Simulation summary

We ran DFT-LDA on WVO4 in P-6m2 and found that its DOS within ~0.2 eV of E_F is 0.386 states/eV per atom, its spin polarisation in the vicinity of the Fermi level is -43.66 % and its highest spin moment of any atom is 0.325 μ_B.

We ran SevenNet-l3i5 (machine-learned potential) on a sheet of ordered W₀.₅Mo₀.₅Te₂ (under an in-plane biaxial strain of -2%) and found that its energy relative to the unstrained structure is 9.409 meV/atom and its mean in-plane 2D stress (positive = tensile) is -2.112 N/m.

When ScIn₂GaO₆ in #146 (-2.4% strain along the [112̄0] axis, no transverse cell relaxation) is calculated with HSE06 hybrid DFT, the calculated electronic band gap is 4.43 eV.

We ran DFT (PBE) on 33R-SiC in R3m (+1% uniaxial strain along [1-100], other dimensions held) and found that its energy relative to the unstrained structure is 1.564 meV/atom and its tension-positive uniaxial stress is 4.740 GPa.

We ran DFT-LDA on ordered MgGe₀.₅Si₀.₅O₃ in #146 and found that its CBM effective mass is 0.41 m₀.

We ran MEAM (force field) on B2 AlPd in #221 (+1.6% strain along the [110] axis, no transverse cell relaxation) and found that its energy relative to the unstrained structure is 2.360 meV/atom and its tension-positive uniaxial stress is 3.497 GPa.

When TiRuO4 in P-421m (+1% biaxial strain in the (100) plane) is calculated with TPSS, the DOS within ~0.4 eV of E_F is 0.509 states/eV per atom.

We ran DFT (PBE) on zinc blende aluminium antimonide (remark: doubtful) and found that its total (electronic + ionic) dielectric constant is 13.4. In the lab, it shows a static permittivity of 11 (300 K).

When Ni3Pd in Fm-3m (at 2 GPa) is calculated with DFT (PBEsol), the DOS within ~0.2 eV of E_F is 1.635 states/eV per atom, the spin polarisation in the vicinity of the Fermi level is -67.71 % and the highest spin moment of any atom is 0.697 μ_B.

When AgAlS₂ (silver thioaluminate) in #6 is calculated with DFT (PBE) (remark: doubtful: the average over energy may be far from the value at the Fermi level itself, and can even change the other way), the DOS within ~0.4 eV of E_F is 0.407 states/eV per atom.

When TaVMoP₃ in #174 is calculated with DFT (PBEsol), the DOS within ~0.2 eV of E_F is 0.474 states/eV per atom, the direction-averaged ω_p is 3.544 eV, the basal-plane Drude plasma energy ħω_p is 3.435 eV, the Drude plasma energy ħω_p along the c axis is 3.752 eV, the mean ρ_0 × λ over crystal directions is 15.19 10⁻¹⁶ Ω m² and the basal-plane ρλ is 15.14 10⁻¹⁶ Ω m².

When dhcp metallic silver (under biaxial strain of +1.2% in the (0001) plane) is calculated with DFT-LDA, the DOS within ~0.2 eV of E_F is 0.274 states/eV per atom and the average Fermi velocity is 13.46 10⁵ m/s.

We ran r2SCAN meta-GGA on rhombohedral potassium metaniobate (+1% strain along the [112̄0] axis, no transverse cell relaxation) and found that its calculated minimum direct band gap is 3.850 eV.

We ran PBEsol+U on ordered Ba₀.₅Ca₀.₅TiO₃ in #25 (constrained to the BaSrTi₂O₆ lattice) and found that its calculated electronic band gap is 2.38 eV.

We ran revTPSS on SiIn in #119 (under 1 GPa pressure) and found that its calculated electronic band gap is 0.00 eV.

We ran SevenNet-l3i5 (machine-learned potential) on PdNi₅Al₆ in #12 (under biaxial strain of -0.75% in the (010) plane) and found that its energy relative to the unstrained structure is 0.324 meV/atom and its mean biaxial stress (tension positive) is -0.534 GPa.